DFT results

[r²SCAN] Ag3Co2Cu (space group P3m1): E_f = 0.30 eV per atom
[PBEsol] BaAu2GaSi (space group Cmme), Pd substituting for Au (4-fold site), 1 in 12: substitutional energy = -0.45 eV
[SevenNet-l3i5 (machine-learned potential)] Mg3RhAl3Si2 (space group P31m), neutral Rh-on-Si antisite, 54-atom cell, from the pure elements: E_f = -1.14 eV
[mBEEF] IrSiY2 (space group C2), Au substituting for Ir, substituted fraction x = 1/7 (remark: doubtful: it includes the strain energy of another functional's geometry): substitutional energy = -0.12 eV
[r2SCAN+rVV10] Zn2SiO4 (space group I-42d), V substituting for Si, 1 in 4: substitutional energy = 1.90 eV
[r²SCAN] Ga6N3P2As (space group C222), Hg substituting for Ga (site 2 of 2), 8.33% Hg: a = 5.095 angstrom, lattice parameter b = 14.90 angstrom, c = 5.049 angstrom, average of the 2 shortest interatomic distances from the doping site = 2.263 angstrom, relative change in mean atomic volume = 2.438 %
[r²SCAN] Ge5NSi2Sn4 (space group P1), middle pair: closest separation of the N atom pair = 2.867 angstrom
[r²SCAN] Al3Ir(0001) slab (space group P63/mmc), film thickness 15.5 Å: theoretical electronic band gap = 0.00 eV
[r²SCAN] SiSrZn (space group P63/mmc): a = 4.271 angstrom, c = 9.052 angstrom; vs lab value: a = 4.3, c = 9.02 Å (Ni2In type, X-ray diffraction)
[r2SCAN+rVV10] PtTi2V (space group Ama2): theoretical electronic band gap = 0.00 eV
[PET-OMAD-S (machine-learned potential)] La2PtSi (space group P21/m): bulk modulus B0 = 76 GPa
[mBEEF] Sc3O (space group P63/mcm), neutral O vacancy, 24-atom cell, O-rich (remark: doubtful: it includes the strain energy of another functional's geometry): E_f = 6.30 eV
[r2SCAN+SOC] AuAgCuIn3 (space group C2/m), (110) surface, 4.7 Å film: vacuum work function = 4.29 eV
[r²SCAN] AlCuW(0001) slab (space group P3112), film thickness 8.5 Å: nearest-neighbor distance averaged over all atoms = 2.555 angstrom, slab thickness between the outermost nuclei = 6.766 angstrom, shortest interatomic distance d_min = 2.474 angstrom
[DD-RSH-CAM] TlMo2O2Cl7 (space group P-1): theoretical energy of the lowest unoccupied state relative to the highest occupied state = 4.049 eV
[PBEsol] HgTm(110) slab (space group Pm-3m), film thickness 10.4 Å: surface energy σ = 0.88 J/m2
[PBEsol] Pt5Rh2Ru7 (space group P3m1): density of states N(E) averaged over approximately EF ± 0.4 eV = 1.177 states/eV per atom, Hill shear modulus = 104.2 GPa, Young's modulus (Voigt–Reuss–Hill average) = 281.1 GPa, c11 = 520.0 GPa, c12 = 210.6 GPa, c13 = 209.6 GPa
[MACE-MPA-0 (machine-learned potential)] Mg5Si3Sr2 (space group P4mm), neutral Si-site vacancy (site 2 of 3), 30-atom supercell, elemental reference states: E_f = 1.51 eV
[HSE06] TiO (space group P-62m), La substituting for Ti (6-fold site), 1 in 18 (remark: doubtful: it includes the strain energy of another functional's geometry): substitutional energy = 2.92 eV
[r2SCAN+D3(BJ)] ordered ReS0.5Se1.5 (space group P-1), P substituting for Se (site 2 of 3), substituted fraction x = 1/18: theoretical widest DOS gap near the Fermi level EF = 0.537 eV, theoretical energy of the lowest unoccupied state relative to the highest occupied state = 0.537 eV
[SG4] K2LaO6Ru (space group Fm-3m): density of states N(E) averaged over approximately EF ± 0.4 eV = 0.474 states/eV per atom
[PBEsol] Hf2PdSi2 (space group P4/mbm), Zr substituting for Hf, 1 in 12: density of states N(E) averaged over approximately EF ± 0.4 eV = 0.353 states/eV per atom
[HSE06] ordered WSe0.5Te1.5, As substituting for Te (site 1 of 3) in a sheet, substituted fraction x = 1/18 (remark: doubtful: it includes the strain energy of another functional's geometry): substitutional energy = 1.01 eV
[PBEsol] Mg4O8SiSn (space group C2/m), neutral Si antisite on the Mg site (4-fold site), calculated in a cell of 28 atoms: theoretical widest DOS gap near the Fermi level EF = 1.529 eV, theoretical energy of the lowest unoccupied state relative to the highest occupied state = 0.552 eV